P63/mmc WSe2 (0001)/I-42d CdSnP2 (101) interface by r²SCAN+rVV10 => work of separation W_sep 0.372 J/m2, closest atomic contact across the interface 2.95 Å, interface dipole barrier -0.279 eV
C2/c Lu2SiO5(10-1) on C2/c Y2SiO5(10-1), fit 2 by r²SCAN+rVV10 => work of separation W_sep 2.66 J/m2, closest atomic contact across the interface 2.12 Å, interface dipole barrier 0.289 eV